LAK gives Fe5Pd3Pt2 in R-3m a net spin moment of 1.81 μB/atom. r²SCAN+rVV10 predicts that VSnS4 in P-3m1 has a net spin moment of 0.17 μB/atom. GGA-PBEsol gives Mn3Fe3GaBi in P-6m2 (-3% [0001] uniaxial strain) a net spin moment of 1.41 μB/atom. PW91 gives Co7GeSi in P3m1 a net spin moment of 0.97 μB/atom. r²SCAN predicts that Li4TiNi3O8 in C2/m has a net spin moment of 0.25 μB/atom. r²SCAN predicts that VNF in Cmmm (in the unit cell of NbNF) has a net spin moment of 0.33 μB/atom. GGA-PBE predicts that TiCrSe2 in P-3m1 (on the lattice of TiMoSe2) has a net spin moment of 0.72 μB/atom. GGA-PBEsol gives BaPbFeO3 in Imm2 (at 2.5 GPa) a net spin moment of 0.48 μB/atom. GGA-PBE gives rutile VO2 in P42/mnm (sheared by +1.5% between the [001] and [110] axes) a net spin moment of 0.33 μB/atom. GGA-PBEsol predicts that YNi5 in P6/mmm ((0001) plane strained biaxially by +3%, remaining dimensions unchanged) has a net spin moment of 0.24 μB/atom. GGA-PBEsol gives Mn6In2CN in P4/mmm a net spin moment of 0.78 μB/atom. GGA-PBEsol gives VMn3O8 in Pmmm (+1.5% (010) biaxial strain) (remark: doubtful) a net spin moment of 0.31 μB/atom. PBE+D3(BJ) gives WReSSe3 in P3m1 (at 2 GPa) a net spin moment of 0.00 μB/atom. GGA-PBE gives Na3FeO4 in Pmn21 a net spin moment of 0.38 μB/atom. GGA-PBEsol gives IrFeCoSi in F-43m a net spin moment of 1.13 μB/atom. rev-vdW-DF2 gives AgAuReCl6 in R3 a net spin moment of 0.33 μB/atom.